Calculated properties

According to r2SCAN, NaAsS2 [P2_1/c] has a vibrational free energy F_vib at T = 50 K of 34 meV atom⁻¹, a vibrational free energy F_vib at T = 100 K of 30 meV atom⁻¹, a vibrational free energy F_vib at T = 200 K of 11 meV atom⁻¹, a vibrational free energy F_vib at T = 298 K of -19 meV atom⁻¹, a vibrational free energy F_vib at T = 600 K of -151 meV atom⁻¹ and a vibrational free energy F_vib at T = 1000 K of -386 meV atom⁻¹.